Simulation summary

compound	theory	remark	result
reaction MoO(Cp)* → MoO* + (Cp)* on Mo(111)	rev-vdW-DF2	-	Mo-C distance in the transition state (breaking bond) 3.08 Å; magnitude of the transition state's imaginary frequency (rigid slab) 101 cm-1; net Bader charge on the adsorbate in the transition state -1.28 e; zero-point correction to the forward barrier -0.01 eV
reaction Mo(cyclo[CCHCHCHCH])* → Mo* + cyclo[CCHCHCHCH]* on Si-terminated tetragonal MoSi2(112)	rev-vdW-DF2	-	Mo-C distance in the transition state (breaking bond) 3.40 Å; magnitude of the transition state's imaginary frequency (rigid slab) 55 cm-1; net Bader charge on the adsorbate in the transition state -0.95 e; zero-point correction to the forward barrier -0.08 eV
Mo(CO)4* → Mo(CO)3* + CO* on the Mo/N-terminated β-Mo2N(001) surface	rev-vdW-DF2	the saddle has no imaginary mode on a rigid slab	Mo-C distance in the transition state (breaking bond) 2.63 Å; net Bader charge on the adsorbate in the transition state -2.25 e; zero-point correction to the forward barrier -0.02 eV